According to PBEsol at r2SCAN's lattice, interstitial Cl (Cl_i) in diamond cubic Si (charge +1, C2 symmetry) (remark: further local modes may be missing) has a mean Cl–Si distance over 2 neighbors of the defect Cl atom in a 64-site cell with one k-point of 2.166 Å.